DFT results

formula, system, functional, remark, result
Sn on Zn's site with added H near the interface of amorphous Al2O3 on amorphous InGaZn4O7, 0.3 Å into the amorphous InGaZn4O7 from interface 1, HSE06, one site in one model; the glass itself may hold the carrier; its depth differs with its charge; this method missed its lab check, defect level (+3/+1) above E_V of a-InGaZn4O7 1.96 eV
V_O near the a-HfO2/a-InGaZn4O7 interface, 6.7 Å into the amorphous InGaZn4O7 from interface 1, TASK, one site in one model; a metastable level in HSE06; the glass itself may hold the carrier; the same calculation in HSE06 missed its lab check, defect level (+1/0) above E_V of a-InGaZn4O7 0.77 eV